We ran r2SCAN+rVV10 with HSE06 band edges on R-3c IrF3(01-12) on P63mc ZnO(10-10) and found that its valence offset (film less substrate) is 0.820 eV and its conduction offset (film less substrate) is 1.53 eV.
When lead sulfide (110) [Fm-3m] deposited on barium zirconate (110) [Pm-3m], lattice match 2 is calculated with r2SCAN+rVV10 with HSE06 band edges, the valence offset (film less substrate) is 2.21 eV and the conduction offset (film less substrate) is -2.02 eV.
When Fm-3m PbSe(111) on P63/mmc GaSe(0001) is calculated with r2SCAN+rVV10 with HSE06 band edges, the valence offset (film less substrate) is 1.43 eV and the conduction offset (film less substrate) is -0.0528 eV.
When silicon (100) [Fd-3m] deposited on silicon carbide (100) [F-43m], lattice match 2 is calculated with r2SCAN+rVV10 with HSE06 band edges, the valence offset (film less substrate) is 1.08 eV and the conduction offset (film less substrate) is -0.0307 eV. When the interface of Si with SiC is measured, the valence band offset is 1.75 eV (Si's edge is the higher, not a direct junction; aligned via common SiO2 conduction band edge; (100)Si; same for all SiC polytypes and faces, internal photoemission).
When beryllium oxide (10-10) [P63mc] deposited on Sr4As2O (110) [I4/mmm] is calculated with r2SCAN+rVV10 with HSE06 band edges, the valence offset (film less substrate) is -4.59 eV and the conduction offset (film less substrate) is 3.26 eV.
When zinc tungstate (110) [P2/c] deposited on cesium hexachlorostannate (110) [Fm-3m] is calculated with r2SCAN+rVV10 with HSE06 band edges, the valence offset (film less substrate) is -0.0693 eV and the conduction offset (film less substrate) is 0.359 eV.
We ran r2SCAN+rVV10 with HSE06 band edges on YCuO2 (11-20) [P63/mmc] deposited on indium nitride (11-20) [P63mc], lattice match 2 and found that its valence offset (film less substrate) is -0.422 eV and its conduction offset (film less substrate) is 2.82 eV.
We ran r2SCAN+rVV10 with HSE06 band edges on calcium titanate (010) [Pnma] deposited on zinc oxide (11-20) [P63mc] and found that its valence offset (film less substrate) is -0.385 eV and its conduction offset (film less substrate) is 1.02 eV.
We ran r2SCAN+rVV10 with HSE06 band edges on copper vanadium selenide (110) [P-43m] deposited on copper gallium diselenide (110) [I-42d] and found that its valence offset (film less substrate) is 0.298 eV and its conduction offset (film less substrate) is 0.631 eV.
We ran r2SCAN+rVV10 with HSE06 band edges on arsenic telluride (100) [C2/m] deposited on tantalum(V) nitride (001) [Cmcm] and found that its valence offset (film less substrate) is 0.385 eV and its conduction offset (film less substrate) is -1.19 eV.
We ran r2SCAN+rVV10 with HSE06 band edges on indium arsenide (110) [F-43m] deposited on zinc gallate (110) [Fd-3m] and found that its valence offset (film less substrate) is 2.95 eV and its conduction offset (film less substrate) is -1.18 eV.
When cadmium metaarsenate (10-11) [P-31m] deposited on tin dioxide (100) [P42/mnm], lattice match 2 is calculated with r2SCAN+rVV10 with HSE06 band edges, the valence offset (film less substrate) is 0.125 eV and the conduction offset (film less substrate) is 1.49 eV.